First-principles data

At the PBEsol level, Pt4Se3S [I-42m] (remark: doubtful: the gap is so narrow that the bands may be crossed or inverted) shows a computed band gap of 0.08 eV.